First-principles data

Sb2TeSe2 (space group C2/m) | PET-OMat-S+D3(BJ) (machine-learned potential) | modulus of rigidity (Hill average) 17.86 GPa | E_VRH 45.71 GPa | frequency of the highest optical mode at Γ in the computed cell 191.5 1/cm | enthalpy of mixing ΔH_mix from the R-3m end members Sb2Te3 and Sb2Se3 -8.861 meV atom⁻¹ | Poisson's ratio νH in the Hill approximation 0.280 | longitudinal wave velocity of the polycrystalline aggregate 3.062 km/s
Fe3 Mn1 (space group I4/mmm) | DFT-PBEsol (remark: doubtful) | lowest zone-center optical phonon frequency (negative if imaginary) 204.1 1/cm
Al1 Ge1 V6 (space group Pm-3), Ga_{Ge}, on 1 of 4 sublattice sites | DFT-PBEsol | substitution energy 0.72 eV
Mg2CdZnO4 (space group I-42m), (100) surface, 7.1 Å film | DFT-PBEsol (remark: doubtful: the gap is so narrow that the bands may be crossed or inverted) | calculated E_gap 0.13 eV
Ni3 V1 (space group P63/mmc) | DFT-HSE06 | bulk modulus K 238 GPa
Ga2AlP3 (space group Cm), neutral P vacancy (site 4 of 6), 36-atom cell | DFT-PBEsol | calculated largest eigenvalue gap in the neighborhood of the Fermi level 0.861 eV | calculated energy gap between occupied and unoccupied states 0.000 eV
C7 Si6 Sn1 (space group R3) | DFT-r2SCAN | heat of formation -0.17 eV/atom
K3 Nb1 O2 S1 Se1 (space group Cm) | DFT-HSE06 | heat of formation -1.83 eV/atom
O6 Sc2 Sn1 Sr1 (space group R3) | HLE16 | calculated E_gap 4.36 eV
Co2 Ni1, (001) slab, ≈10-Å-thick layer, film plane {100} in the underlying cubic frame, outermost Co exchanged for Ru | HSEsol | magnetic moment 1.62 μ_B/atom
BaZn2Al (space group R3m), (11-20) surface, 6.5 Å film | MACE-MPA-0 (machine-learned potential) | surface energy σ 0.59 J/m^2
Co1 Mn1 (space group Pmma), (100)-oriented surface, t_film = 11.6 Å | LDA (VWN) (remark: doubtful: it includes the strain energy of another functional's geometry) | surface energy σ 3.49 J/m^2
F1 O4 Rb3 (space group I4/mmm), (100)-oriented surface, t_film = 8.1 Å | DFT (LDA) (remark: doubtful: it includes the strain energy of another functional's geometry) | surface energy σ 0.38 J/m^2
Cl1 Cu1 Se2 (space group P21/c) | HISS+SOC | calculated minimum direct band gap 2.014 eV [expt.: optical gap 1.6 eV (single crystal, 298 K, spectral reflectance)]
N2 O1 Ta1 Y1 (space group Ima2) | DFT-PBEsol | a 7.770 Å | b-axis lattice constant 5.586 Å | lattice constant c 5.638 Å | crystal density 8.519 g/cc | mean distance to the closest neighbouring atom 2.072 Å | average distance between Y and its 5 nearest neighbours 2.349 Å
Hf4CoP (space group P4/mcc), (101) surface, 8.1 Å film | DFT-r2SCAN | workfunction 3.63 eV